gaseous Si(SiMe3)Cl3, name: trichloro(trimethylsilyl)silane; binary-encounter-Bethe (BEB) theory on Hartree-Fock orbitals with an ωB97M-V threshold (remark: not checked against measurements); Maxwell-averaged electron ionisation rate coefficient ⟨σv⟩ at T_e = 2 eV 3.7e-16 m³/s; Maxwell-averaged electron ionisation rate coefficient ⟨σv⟩ at T_e = 3 eV 3.6e-15 m³/s; Maxwell-averaged electron ionisation rate coefficient ⟨σv⟩ at T_e = 5 eV 2.7e-14 m³/s; Maxwell-averaged electron ionisation rate coefficient ⟨σv⟩ at T_e = 10 eV 1.5e-13 m³/s